Formula	Symmetry	Case	Theory	Result
Pb3PtBa	I4mm	-	DFT (PBEsol)	atomic volume 29.2 Å³ per atom
In4BNP4	R3m	-	MACE-MPA-0 (machine-learned potential)	softest optical mode frequency at q = 0 (negative if unstable) 35.66 cm⁻¹
InLaS2	R-3m	pressure: 1.5 GPa	MS2	calculated direct band gap 2.038 eV
TiSi4C5	R3m	+2% uniaxial strain along [1-100]	DFT (PBEsol)	average electron effective mass 0.50 m₀